DFT results

PBEsol predicts that a kink in the close-packed A ledge with a square microfacet on the (111) surface plane of Cu [Fm-3m, No. 225] (unreconstructed, from the vicinal (659) surface with kinks 8.8 Å apart and terraces 8.3 Å wide) (remark: the same calculation in r2SCAN+rVV10 missed its lab check) has an average thermal kink spacing estimated at 25 °C for non-interacting kinks of 36 nm.